Simulation summary

| Formula | System | Functional | Remark | Lower limit of the decadic logarithm of the Ru(0001)/fluorinated Al₂O₃ uptake rate ratio at 150 °C | Lower limit of the decadic logarithm of the Ru(0001)/fluorinated Al₂O₃ uptake rate ratio at 250 °C | Lower limit of the decadic logarithm of the Ru(0001)/fluorinated Al₂O₃ uptake rate ratio at 350 °C | log10 uptake-rate ratio Ru(0001) / fluorinated Al₂O₃, upper limit, at 150 °C | log10 uptake-rate ratio Ru(0001) / fluorinated Al₂O₃, upper limit, at 250 °C | log10 uptake-rate ratio Ru(0001) / fluorinated Al₂O₃, upper limit, at 350 °C |
|---|---|---|---|---|---|---|---|---|---|
| bare Ru(0001) vs. amorphous Al₂O₃ at an F density of 7.2 nm⁻² | initial uptake of bis(ethylcyclopentadienyl)ruthenium with no inhibitor, p_precursor = 10 Pa | transition-state theory on r²SCAN+rVV10 (no better than guessing on published processes) | this method missed its lab check on sticking probabilities; first steps on ideal surfaces, not a film's selectivity; one patch of a glass that a learned potential made; the limits are for a further step that takes 1 s or no time; the slab has a lower form; this approach missed its lab check on selectivity; uptake on Ru(0001) may be too high; uptake on fluorinated Al2O3 may be too low | 0.0 | 28.0 | 24.3 | 41.1 | 36.7 | 33.7 |